Calculated properties

1. CSi2Ge (#31): WC (remark: doubtful: it includes the strain energy of another functional's geometry) energy of mixing from CSi3 and CGe3 in the Pmmn structure 10.69 meV/atom